## SrZn2 in P63/mmc, Cd substituting for Zn (6-fold site), 1 in 24
HSE06 results
DOS near E_F (about ±0.4 eV): 0.453 states/eV per atom

## Ba4CaSn3O12 in Im-3m, No. 229, neutral vacant oxygen site (next to 2 Sn), 40-atom cell, from the pure elements
HSE06 results
remark: doubtful: it includes the strain energy of another functional's geometry
ΔE_f: -2.17 eV

## Nb2WS6 in C2/m, No. 12, two-dimensional crystal, 1 layer
r²SCAN+D3(BJ) results
mean nearest-neighbour distance: 2.419 Å
vertical distance between the top and bottom atoms: 3.214 Å
unit-cell edge length a: 3.359 Å
cell length b: 17.21 Å

## ZrCoZn4 in Pmma, neutral Zn-on-Co antisite, 24-atom cell
r2SCAN results
avg. 1NN radial relaxation around the defect (+ outward, − inward): 0.073 Å
largest atomic shift in the host crystal: 0.200 Å

## Ti2In5 in P4/mbm, Hg substituting for In (site 1 of 2), 1 in 20
LDA results
DOS near E_F (about ±0.4 eV): 0.715 states/eV per atom

## La4ZrTi3Si4 in I-42m
PET-OMAD-S (machine-learned potential) results
mean atomic volume: 22.6 A^3/atom

## ordered Mg0.25Cd0.5Hg0.25Te in P3m1, No. 156, (11-20) face, 9.2 Å film
HSE06 results
mean nearest-neighbour distance: 2.770 Å
film thickness t from the outermost nuclear positions: 7.378 Å
separation of the closest pair of atoms: 2.728 Å

## V5RuGa2 in P-4m2, Fe substituting for V (site 1 of 2), 1 in 20
LDA results
remark: doubtful: it includes the strain energy of another functional's geometry
substitutional energy: -0.07 eV

## ordered Cd0.8Hg0.2S0.4Se0.6 in R3m, No. 160, (11-20) face, 4.2 Å film
HSE12 results
electron affinity (EA): 3.52 eV

## Ca3Zn2Ge4 in C2/m, No. 12, (010) face, 8.4 Å film
r2SCAN results
workfunction: 3.42 eV

## V4W3Cr in P4/mmm, No. 123, (110) face, 4.3 Å film
HISS results
workfunction: 4.80 eV

## Y3AuAl3Si2 in P31m, No. 157, neutral vacant gold site, 54-atom cell, from the pure elements
MACE-MPA-0 (machine-learned potential) results
ΔE_f: 2.11 eV

## ScAs3S6 in P2_1/m, No. 11, chlorine atom occupying a sulfur lattice site (site 2 of 6), 1 in 24
BEEF-vdW results
remark: doubtful: it includes the strain energy of another functional's geometry
substitutional energy: 0.08 eV

## ordered Cd0.25Zn0.375Hg0.375S0.25Te0.75 in C2, No. 5
Stillinger-Weber (force field) results
VRH shear modulus G: 20.85 GPa
Hill Young's modulus E_H: 55.33 GPa
maximum zone-centre phonon frequency ω_max of the modelled cell: 397.2 1/cm
mixing energy relative to CdHg3STe3 and CdZn3STe3 in the Pmm2 structure: 3.031 meV/atom
VRH Poisson's ratio: 0.327
polycrystalline longitudinal sound velocity: 3.513 km s⁻¹

## La4InTe3 in I4/mmm, No. 139
MACE-MPA-0 (machine-learned potential) results
remark: without LO-TO splitting
highest Γ-point phonon frequency: 124 1/cm

## TiVRu4Ni2 in Cmmm, No. 65
vdW-DF2 results
calculated energy gap: 0.00 eV

## Al4Hf2ZrC6 in R-3m, No. 166
BLYP results
DOS near E_F (about ±0.4 eV): 0.132 states/eV per atom

## Sr2La2O5 in Cmce, (001) surface, 10.2 Å film
HSE06 results
γ_surf: 1.32 J/m2

## Sc5Ga2Te in Fmmm, neutral Ga vacancy, 32-atom cell
r2SCAN results
avg. 1NN radial relaxation around the defect (+ outward, − inward): 0.021 Å
largest atomic shift in the host crystal: 0.200 Å

## Ag5Se in P-62m, neutral Ag vacancy (next to 10 Ag and 2 Se), 36-atom cell, Ag-rich
MS-PBEl results
remark: doubtful: it includes the strain energy of another functional's geometry
ΔE_f: 0.48 eV

## AsSBr in P2_1/m, No. 11, silicon atom occupying an arsenic lattice site, 1 in 8
LDA results
remark: doubtful: it includes the strain energy of another functional's geometry
substitutional energy: 0.23 eV

## Ta3Al2C in P4_132, No. 213
AM05 results
ΔE_f: -0.48 eV/atom

## Al2NP in R3m
PBEsol results
bulk elastic modulus: 114 GPa

## Ga6Te3SeS2 in Cm, No. 8
r²SCAN+D3(BJ) results
hole eff. mass (directional harmonic avg.): 0.424 m0